DFT results

a-InGaZnO$_4$, O atom (bonded to 3 In and 1 Ga; 3.15 Å from the defect) at an O vacancy holding two H (charge 0; as two H on metals; the missing O was bonded to 1 In and 2 Ga; nearest metals Ga at 2.0 Å, Ga at 2.0 Å, In at 2.4 Å, Zn at 2.9 Å and Zn at 3.0 Å)
functional: r2SCAN
remark: such values missed their lab check; a learned potential made the glass
NQCC C_Q for ¹⁷O: 2.60 MHz
electric field gradient asymmetry parameter: 0.34